Simulation summary

compound & space group & case & method & remark & result \\
\hline
aluminum & Fm$\bar{3}$m, cubic & substitutional Cd on the Al site at the maximum of the generalized stacking fault energy (GSFE) curve for 1/6[11$\bar{2}$] slip on the (111) plane & r2SCAN & - & nearest-neighbor distance of Cd on the site nearest the fault plane 2.84 angstrom; Cd nearest-neighbour distance far from the fault plane 2.87 angstrom; relaxation volume Ω$_{rel}$ in the bulk-like region distant from the fault 7.0 Å3 \\
amorphous InGaZnO$_4$ & - & O atom (bonded to 1 In, 1 Ga and 2 Zn; 2.39 Å from the defect) at an O vacancy holding one H (charge +1; as H on metal; the missing O was bonded to 1 In, 2 Ga and 1 Zn; nearest metals Zn at 2.0 Å, Ga at 2.2 Å, In at 2.3 Å, Zn at 3.3 Å and Ga at 3.4 Å) & r2SCAN & not checked against measurements; a learned potential made the glass; includes a lasting rearrangement of the glass; without the cell's charged background, about 0.2 eV higher per unit of positive charge; with the core hole its sign may differ & initial-state O 1s core-level binding energy shift relative to the O average in the defect-free film 0.24 eV; O 1s binding energy shift in the initial-state approximation, relative to the same atom without the defect 0.29 eV \\
α-cristobalite SiO2(101) with 4.9 single silanols per nm² & - & etch step (*O)3Hf(OH) + HCl(g) → (*O)3HfCl + H2O(g) (HCl replacing OH; Hf in place of the reacting Si atom), 1.63 nm² cell & r2SCAN+rVV10 & this method missed its lab check on barriers; a higher saddle may lie on the way; the saddle covers only a later part of the step & E$_{act}$ (measured from the beginning of the reaction pathway) 0.62 eV; saddle-point energy relative to the separated-reactant asymptote -0.91 eV; largest forward energy span between any two states of the reaction profile, including desorption 1.16 eV \\
amorphous Ga-Zn-O with Ga:Zn = 1:5 & - & O vacancy holding two H (charge +1; as two H on metals; the missing O was bonded to 2 Ga and 1 Zn; nearest metals Ga at 1.7 Å, Zn at 1.8 Å, Ga at 2.9 Å, Zn at 3.5 Å and Zn at 3.5 Å) & LAK on r2SCAN geometries & not checked against measurements; a learned potential made the glass; this form is never the stable one in HSE06 & rms width of the whole ESR spectrum from In, Ga and H hyperfine coupling 14.6 mT; RMS field spread σ$_B$ of the whole In, Ga and H EPR hyperfine pattern about its center of gravity (largest single-nucleus contribution excluded) 1.7 mT; spin-density participation ratio normalised to a cell of about 150 atoms 0.046 \\
Si(111) whose top-layer Si atoms each carry one F & - & etch step (*Si)3SiF + Cl(g) → (*Si)2SiClF + *Si• (Cl• breaking the Si-Si back bond), 1.15 nm² cell & RPBE//r2SCAN+rVV10 & r2SCAN+rVV10 missed its lab check on barriers; a barrierless path may exist; its electronic state is in doubt; semilocal DFT tends to lower or remove radicals' barriers; the saddle may be that of another motion & E$_a$ (relative to an intermediate) 0.34 eV; activation energy of the reverse reaction, measured from an intermediate 0.37 eV; E$_a$,overall (largest rise from any state to a later one) 0.34 eV \\
a-Al$_2$O$_3$ with F coverage of 7.2 nm⁻² & - & surface Al atom (bonded to F and 4 O; 2.0 Å below the surface's top heavy atom) & r2SCAN on r2SCAN+rVV10 geometries & one small patch, and a learned potential made the glass; the surface is metastable, as it has a lower form & Bader atomic charge q(Al) in the electronic ground state 2.51 e; Bader atomic charge q(Al) in the core-hole final state, hole charge counted 2.98 e \\
gaseous Te(SiMe3)F & - & name: fluoro(trimethylsilyl)tellurium & ωB97M-V//ωB97X-D3(BJ) & - & Te 5p weight in the excess-electron MO of the rearranged anion 96 %; r.m.s. radius of the captured electron's orbital in the anion after structural rearrangement 1.7 angstrom \\
aqueous [Co(C2H4O7P2)(H2O)4]²⁻ & - & octahedral, quartet, ligand bound by 2 phosphoryl O, protonated at alcohol O; ligand, in any protonation state: 1-hydroxyethane-1,1-diphosphonate & ωB97M-V/SMD//B3LYP-D4 with no outer waters & - & lowest Wiberg bond order from Co to the ligand's phosphoryl O 0.21; highest Wiberg bond order from Co to the ligand's phosphoryl O 0.22; lowest Co–OH2 Wiberg bond index 0.13; largest Co–water Wiberg bond order 0.15 \\
amorphous 1:2:1 indium-gallium-zinc oxide & - & O atom (bonded to 2 Ga and 1 Zn at 1.79 to 2.01 Å), defect-free, quenched sample 3 & LAK on r2SCAN geometries & such values missed their lab check; a learned potential made the glass & C_Q(¹⁷O) 4.60 MHz \\
dissociation of CH$_2$I$_2$ into CH$_2$I and I in the gas phase & - & - & PBE0-D3(BJ)//ωB97X-D3(BJ) & not checked against measurements & ΔE$_{diss}$(0 K) 2.13 eV \\
organosilicate glass (SiCOH) with 25% of the bridging O atoms replaced by CH$_2$ (Si$_{32}$C$_{16}$O$_{48}$H$_{32}$ supercell) & - & one Kr atom, at one cell's lowest site, centred 2.96 Å from the nearest atom of the undisturbed glass, closest contact Kr to H 3.00 Å & r2SCAN+rVV10 & not checked against measurements; the glass is a bond-switching model & solution energy (relative to the free gas, negative if bound) -0.26 eV; ZPE correction to the solution energy 0.00 eV \\
the gas-phase reaction B(NMe2)2(OiPr) → B(NMe2)(OiPr) + NMe2 & - & - & a collision-limit estimate on ωB97M-V//PBE0-D3(BJ) & not checked against measurements & upper-limit estimate of log10(k$_∞$ / s⁻¹) at T = 200 °C -29.8; upper-limit estimate of log10(k$_∞$ / s⁻¹) at T = 300 °C -20.9; upper-limit estimate of log10(k$_∞$ / s⁻¹) at T = 400 °C -14.8 \\
the gas-phase dissociation AlH2(NH2) → AlH2 + NH2 & - & - & PBE0-D3(BJ)//ωB97X-D3(BJ) & not checked against measurements & ΔE$_{diss}$(0 K) 4.45 eV \\
bare Ru(0001) surface & - & reaction Ru(C6H6)(chd) → C12H13Ru* + H* (by C-H scission; Ru(C6H6)(chd) = (benzene)(1,3-cyclohexadiene)ruthenium) at a full inhibitor layer of (dimethylamino)trimethylsilane (bound by SiMe3(NMe2) → SiC5H14N* + ½ H2; 1.9 per nm²), less one molecule per cell,, 1.57 nm² cell, gas at 10 Pa & transition-state theory on r2SCAN+rVV10 & not checked against measurements; a higher saddle may lie on the way; with estimated vibrations & Arrhenius activation energy of the surface reaction starting from the adsorbed state at 250 °C 0.05 eV; log10(A / s⁻¹) for the reaction from the adsorbed state at 250 °C 13.1; log10 of the rate constant from the adsorbed state in s⁻¹ at 250 °C 12.6; log10 of the rate constant of the reverse reaction in s⁻¹ at 250 °C 9.2; lg of the reactive collision probability at the surface at 250 °C 0.0 \\
zinc-blende Ge$_{0.5}$Si$_{0.5}$ & F$\bar{4}$3m, cubic & In substitutional on Si ($\mathrm{In_{Si}}$), ordered model, charge -1, no free-carrier scattering, 1e20 defects/cm³ & HSE06 (partly with r2SCAN force constants) + T-matrix and Boltzmann transport & the same calculation in r2SCAN missed its lab check on dopants that give free carriers; the real, disordered material conducts heat much less well & average phonon-defect scattering rate at 0.5 THz 0.020 ns⁻¹; average phonon-defect scattering rate at 1 THz 0.45 ns⁻¹; average phonon-defect scattering rate at 1.5 THz 5.8 ns⁻¹; average phonon-defect scattering rate at 2 THz 200 ns⁻¹; average phonon-defect scattering rate at 3 THz 75 ns⁻¹; average phonon-defect scattering rate at 4 THz 56 ns⁻¹ \\
BHOH/W(110) & - & - & RPBE//rev-vdW-DF2 & the same calculation in rev-vdW-DF2 missed its lab check & formation energy relative to BH$_3$(g), H$_2$O(g) and H$_2$(g) -2.62 eV \\